Simulation summary

With r²SCAN with hybrid band edges, we obtain for a-Ta0.8Ba0.2O2.2/GaN (remark: a learned potential made the glass) a hole injection barrier of 1.10 eV.
With r²SCAN+rVV10, we obtain for the rhombohedral BaSiF6(11-20)/rhombohedral RbLuSe2(10-14) interface a W_sep of 0.321 J m⁻², a d_min (film–substrate) of 2.37 Å and a potential step due to the interface dipole of 0.156 eV.
Calculations on MgCO3(10−14) with a Pb(111) overlayer with r²SCAN+rVV10 yield an interfacial distance of 3.11 Å.
With r²SCAN+rVV10, we obtain for the fcc Pt(111)/cubic TiPtGe(110) interface, lattice match 2 a d_min (film–substrate) of 2.42 Å and a potential step due to the interface dipole of 1.56 eV.
Calculations on a tetragonal Ti5Si4(001)/tetragonal BaS3(001) Schottky contact with r²SCAN+rVV10 with HSE06 band edges (remark: this method failed a lab check: a barrier's change between two metals on one substrate) yield a Schottky barrier height for electrons of 0.928 eV and a Schottky barrier height for holes of 1.52 eV.
With r²SCAN+rVV10, we obtain for the orthorhombic SrH2(100)/cubic Si(110) interface a W_sep of 1.72 J m⁻², a d_min (film–substrate) of 1.54 Å and a potential step due to the interface dipole of -1.67 eV.
With r²SCAN+rVV10 with HSE06 band edges, we obtain for F-43m ZnSe(111)A on R-3m Sr2NBr(0001), fit 2 a valence band lineup (ZnSe measured from Sr2NBr) of -1.56 eV and a conduction band lineup (ZnSe measured from Sr2NBr) of -2.10 eV.
With r²SCAN+rVV10, we obtain for I4/mcm Ta2Ni(101) on R-3m MgCN2(01-12) a d_min (film–substrate) of 1.94 Å and a potential step due to the interface dipole of 1.56 eV.
Calculations on P-3m1 La2O2Se(0001) on P21/m HfS3(001) with r²SCAN+rVV10 yield a W_sep of 0.406 J m⁻², a d_min (film–substrate) of 3.31 Å and a potential step due to the interface dipole of -0.0617 eV.
Calculations on the tetragonal CuInSe2(110)/monoclinic As2Te3(201) interface with r²SCAN+rVV10 yield a W_sep of 0.302 J m⁻², a d_min (film–substrate) of 2.71 Å and a potential step due to the interface dipole of 0.653 eV.
Calculations on the fcc Au(111)/tetragonal Ca2ZnN2(110) interface, lattice match 2 with r²SCAN+rVV10 yield a d_min (film–substrate) of 2.39 Å and a potential step due to the interface dipole of 2.14 eV.
With r²SCAN+rVV10 with HSE06 band edges, we obtain for Cmce BaSiN2(010) on I-42m Zr3GeO8(101) a valence band lineup (BaSiN2 measured from Zr3GeO8) of 2.99 eV and a conduction band lineup (BaSiN2 measured from Zr3GeO8) of 1.42 eV.
Calculations on cubic SrF2(110) on top of orthorhombic Sr3Sn2O7(100) with r²SCAN+rVV10 with HSE06 band edges yield a valence band lineup (SrF2 measured from Sr3Sn2O7) of -3.20 eV and a conduction band lineup (SrF2 measured from Sr3Sn2O7) of 1.75 eV.
Calculations on Ga0.9375Al0.0625As/Ga0.75In0.25As on GaAs(001) with HSE06 + spin-orbit coupling yield a conduction band lineup (Ga0.75In0.25As measured from Ga0.9375Al0.0625As) of -0.280 eV, a valence band lineup (Ga0.9375Al0.0625As measured from Ga0.75In0.25As) of -0.144 eV, a computed energy gap of Ga0.9375Al0.0625As of 1.37 eV and a computed energy gap of Ga0.75In0.25As of 0.950 eV.
Calculations on a tetragonal Ba2Nb5O9(001)/cubic CdSe(110) Schottky contact with r²SCAN+rVV10 with HSE06 band edges (remark: this method failed a lab check: a barrier's change between two metals on one substrate) yield a Schottky barrier height for electrons of -0.796 eV and a Schottky barrier height for holes of 2.19 eV.
Calculations on a Mg3Hf gate on a-SiO2 with r2SCAN (remark: a learned potential made the glass) yield an effective workfunction Φ_eff of 3.23 eV and a work function of the separated electrode of 3.36 eV.
Calculations on P4/nmm HfSiS(001) on I4/mmm Ca4Bi2O(001) with r²SCAN+rVV10 (remark: this method failed a lab check: work of separation) yield a W_sep of 0.493 J m⁻².
With r²SCAN+rVV10 with HSE06 band edges, we obtain for cubic InP(100) on top of cubic TiNiSn(100), lattice match 3 a valence band lineup (InP measured from TiNiSn) of 0.125 eV and a conduction band lineup (InP measured from TiNiSn) of 0.911 eV.
With r²SCAN+rVV10, we obtain for P-3m1 La2O3(01-11) on P63mc MgTe(10-10) a W_sep of 0.768 J m⁻², a d_min (film–substrate) of 1.93 Å and a potential step due to the interface dipole of -1.72 eV.
Calculations on the PbFCl-type NdOCl(001)/hexagonal MoSe2(0001) interface with r²SCAN+rVV10 yield a W_sep of 0.254 J m⁻², a d_min (film–substrate) of 3.57 Å and a potential step due to the interface dipole of -0.0210 eV.
With r²SCAN+rVV10 with HSE06 band edges, we obtain for trigonal BaMg2Sb2(0001) on top of rhombohedral KDyS2(0001) (remark: 4f levels left out) a valence band lineup (BaMg2Sb2 measured from KDyS2) of -0.572 eV and a conduction band lineup (BaMg2Sb2 measured from KDyS2) of -2.57 eV.
Calculations on the bcc Na(100)/cubic RhSi(100) interface with r²SCAN+rVV10 yield a W_sep of 1.28 J m⁻², a d_min (film–substrate) of 2.87 Å and a contact potential difference of -1.90 eV.
Calculations on C2/m Ni3Sn4(001) on Pn-3m SiC2N4(100), fit 2 with r²SCAN+rVV10 yield a d_min (film–substrate) of 1.81 Å and a potential step due to the interface dipole of -2.80 eV.
Calculations on P42/mnm GeO2(100) on Aea2 Si2CN4(100) with r²SCAN+rVV10 yield a W_sep of 1.51 J m⁻², a d_min (film–substrate) of 1.65 Å and a potential step due to the interface dipole of -0.0285 eV.